Calculations on rhombohedral CsAtCl6 in R-3m, no. 166 with r2SCAN shifted to the HSE06 gap + SOC yield a calculated absorption threshold measured from the band-gap energy of 0.00 eV, a direct absorption onset at α = 10 μm⁻¹ of 2.31 eV, a direct optical absorption coefficient α at λ = 589 nm of 2.0 per μm and a theoretical maximum power conversion efficiency of a 0.5 μm thick solar cell from direct absorption of 20.6 %.